Calculated properties

At the PBEsol, quasi-harmonic to first order level, NbV2 (Fd-3m) shows an average linear thermal expansion coefficient at room temperature (PBEsol) of 6.5 ×10⁻⁶ K⁻¹, an average linear thermal expansion coefficient from 300 to 1000 K calculated with PBEsol of 7.0 ×10⁻⁶ K⁻¹ and a thermodynamic Gruneisen parameter γth from PBEsol at room temperature of 1.42.

At the PBEsol, quasi-harmonic to first order level, cubic Rh2Sb (Fm-3m) shows an average linear thermal expansion coefficient at room temperature (PBEsol) of 7.5 ×10⁻⁶ K⁻¹, an average linear thermal expansion coefficient from 300 to 1000 K calculated with PBEsol of 7.9 ×10⁻⁶ K⁻¹, a thermodynamic Gruneisen parameter γth from PBEsol at room temperature of 1.80 and a PBEsol temperature derivative of pressure at constant volume at room temperature of 4.00 MPa/K.

At the PBEsol, quasi-harmonic to first order level, rhombohedral CsCd3ScS5 (R3m) shows an average linear thermal expansion coefficient at room temperature (PBEsol) of 9.6 ×10⁻⁶ K⁻¹, an average linear thermal expansion coefficient from 300 to 1000 K calculated with PBEsol of 10.3 ×10⁻⁶ K⁻¹ and a thermodynamic Gruneisen parameter γth from PBEsol at room temperature of 1.00.

At the PBEsol, quasi-harmonic to first order level, rhombohedral ZrCuAl2 (R-3m) shows an average linear thermal expansion coefficient at room temperature (PBEsol) of 10.6 ×10⁻⁶ K⁻¹, an average linear thermal expansion coefficient from 300 to 1000 K calculated with PBEsol of 11.4 ×10⁻⁶ K⁻¹, a thermodynamic Gruneisen parameter γth from PBEsol at room temperature of 1.68 and a PBEsol temperature derivative of pressure at constant volume at room temperature of 3.97 MPa/K.

According to PBEsol, quasi-harmonic to first order, cubic Cs6HgBiF2 (Fm-3m) has an average linear thermal expansion coefficient at room temperature (PBEsol) of 44.0 ×10⁻⁶ K⁻¹ and a thermodynamic Gruneisen parameter γth from PBEsol at room temperature of 1.66.

According to PBEsol, quasi-harmonic to first order, orthorhombic calcium hafnate has an average linear thermal expansion coefficient at room temperature (PBEsol) of 8.3 ×10⁻⁶ K⁻¹, an average linear thermal expansion coefficient from 300 to 1000 K calculated with PBEsol of 9.6 ×10⁻⁶ K⁻¹ and a thermodynamic Gruneisen parameter γth from PBEsol at room temperature of 1.52. In the lab, it shows a linear thermal expansion coefficient of 7 10⁻⁶/K (283 to 1573 K).

According to PBEsol, quasi-harmonic to first order, LaPtCu (P63/mmc) has an average linear thermal expansion coefficient at room temperature (PBEsol) of 9.3 ×10⁻⁶ K⁻¹, an average linear thermal expansion coefficient from 300 to 1000 K calculated with PBEsol of 9.6 ×10⁻⁶ K⁻¹, a thermodynamic Gruneisen parameter γth from PBEsol at room temperature of 1.28 and a PBEsol temperature derivative of pressure at constant volume at room temperature of 2.52 MPa/K.

According to PBEsol, quasi-harmonic to first order, monoclinic Ga2HfO4 (P2/m) has an average linear thermal expansion coefficient at room temperature (PBEsol) of 2.8 ×10⁻⁶ K⁻¹, an average linear thermal expansion coefficient from 300 to 1000 K calculated with PBEsol of 4.0 ×10⁻⁶ K⁻¹ and a thermodynamic Gruneisen parameter γth from PBEsol at room temperature of 0.41.

According to PBEsol, quasi-harmonic to first order, La2CdAl3 (R-3m) has an average linear thermal expansion coefficient at room temperature (PBEsol) of 13.8 ×10⁻⁶ K⁻¹, an average linear thermal expansion coefficient from 300 to 1000 K calculated with PBEsol of 14.6 ×10⁻⁶ K⁻¹, a thermodynamic Gruneisen parameter γth from PBEsol at room temperature of 1.57, a PBEsol temperature derivative of pressure at constant volume at room temperature of 2.78 MPa/K, a PBEsol linear CTE along a at room temperature of 12.0 ×10⁻⁶ K⁻¹ and a PBEsol linear thermal expansion coefficient along the b axis at room temperature of 12.0 ×10⁻⁶ K⁻¹.

At the PBEsol, quasi-harmonic to first order level, EuRhH3 (Pm-3m) shows an average linear thermal expansion coefficient at room temperature (PBEsol) of 8.8 ×10⁻⁶ K⁻¹, an average linear thermal expansion coefficient from 300 to 1000 K calculated with PBEsol of 12.7 ×10⁻⁶ K⁻¹ and a thermodynamic Gruneisen parameter γth from PBEsol at room temperature of 1.22.

According to PBEsol, quasi-harmonic to first order, trigonal Mg13TlPb5 (P3m1) has an average linear thermal expansion coefficient at room temperature (PBEsol) of 23.3 ×10⁻⁶ K⁻¹, a thermodynamic Gruneisen parameter γth from PBEsol at room temperature of 1.65 and a PBEsol temperature derivative of pressure at constant volume at room temperature of 2.53 MPa/K.

According to PBEsol, quasi-harmonic to first order, monoclinic RbNaBe2F6 (P21) has an average linear thermal expansion coefficient at room temperature (PBEsol) of 27.3 ×10⁻⁶ K⁻¹ and a thermodynamic Gruneisen parameter γth from PBEsol at room temperature of 0.94.